Computed values

B2O7Si2 [P-3] by r²SCAN -> electronic permittivity by r2SCAN 2.29
Mg-Tl-In compound Mg6TlIn2 [P-62m], (11-21) surface by learned potential, on a structure that it relaxed and DFT didn't -> adsorption energy of H by a learned potential, which relaxed the structure -0.27 eV, adsorption energy of CH3 by a learned potential, which relaxed the structure 0.52 eV, adsorption energy of H less that of CH3 by a learned potential, which relaxed the structure -0.79 eV
thorium selenide (ThSe2) [Fm-3m] by r²SCAN+rVV10 -> formation energy -2.00 eV per atom
potassium niobium selenide (KNb2Se4) [P-3m1], (0001) surface by r²SCAN -> work function 5.58 eV
Cs2Mg2(SO4)3 [P213] by DD-r²SCANH with spin-orbit coupling -> calculated band gap 10.52 eV
Eu2F2Te [I4/mmm] by r²SCAN -> elongation of the equilibrium shape 1, flatness of the equilibrium shape 1.13, mean surface energy of the equilibrium shape 0.54 J/m², formation energy of a 5 nm particle -3.140 eV per atom, sphericity of the equilibrium shape 0.92
Ca4Bi2Se [Pbam] by HSE -> calculated least direct gap 1.00 eV
Ge2Li6O9Sn [C2/m] by HSE06, on the structure from r²SCAN -> electronic permittivity in HSE06 3.26
Zr2TaNb [Immm], (010) surface by r²SCAN+rVV10 -> surface energy 1.82 J/m²
potassium palladium hydride (K2PdH6) [Fm-3m], H_i by the study of a defect (r²SCAN+rVV10, against HSE06's band edges) -> defect's formation energy in mid-gap, under the growth that favours it 0.71 eV
layer of silicon 20 nm thick containing 4×10¹⁹ cm⁻³ phosphorus on a substrate doped with gallium to 1×10¹⁸ cm⁻³, following heat treatment at 1200 °C for 0.008 seconds by VASP (r²SCAN) with the Fermi model -> sheet resistance 1030 Ω/sq, active dopant at the surface 4.00 10¹⁹ cm⁻³
Si: silicon with 2 B added and 3 Si removed, structure adf2cc by r²SCAN -> energy from the start -0.39 eV
Na-doped SnS (10^19.55 cm⁻³) grown at 300 °C with an anion share of 1 by VASP (PBEsol with hybrid band edges) (remark: in holes, at the solubility limit) -> log10 of the doping limit per cm³ 19.70
Hf2AsTe2 [R3m] by r²SCAN+rVV10 -> calculated band gap 0.00 eV
cesium niobium rhodium arsenide (CsNbRh5As2) [P4/mmm] by GGA-PBE -> energy above competing phases 26 meV/atom
sodium tantalum oxide (NaTaO3) [R-3] by r²SCAN -> calculated least direct gap 5.28 eV; vs expt.: NaTaO3 (perovskite, Pnma): band gap = 4.0 eV (powder, solid-state synthesis at 850 °C)